Calculated properties

- tetragonal PbTiO3 (P4mm, No. 99), +1.6% strain applied along the [110] axis: HSEsol calculated band gap 2.81 eV